Formula & Symmetry & System & Theory & Remark & Result \\
\hline
2H-molybdenum disulfide & - & sulfur vacancy, 2H stacking, cell parameters taken from experiment, defect charge 0 & r2SCAN & such values missed their lab check, which had only other elements & initial-state S 2p binding-energy shift from the perfect crystal (mean over 6 atoms 4.4 Å from the defect's centre) 0.08 eV \\
tungstenite (tungsten disulfide) & P6$_3$/mmc & hydrogen in an interstitial position, 2H stacking, cell parameters taken from experiment, defect charge -1 & r2SCAN & such values missed their lab check, which had only other elements & initial-state S 2p binding-energy shift from the perfect crystal (one atom 1.5 Å from the defect's centre) -0.14 eV; initial-state S 2p binding-energy shift from the perfect crystal (mean over 2 atoms 2.4 Å from the defect's centre) -0.33 eV; initial-state S 2p binding-energy shift from the perfect crystal (mean over 2 atoms 2.6 Å from the defect's centre) -0.18 eV; initial-state S 2p binding-energy shift from the perfect crystal (one atom 3.0 Å from the defect's centre) -0.18 eV; initial-state W 4f binding-energy shift from the perfect crystal (mean over 2 atoms 3.1 Å from the defect's centre) -0.47 eV; initial-state W 4f binding-energy shift from the perfect crystal (one atom 3.5 Å from the defect's centre) -0.35 eV \\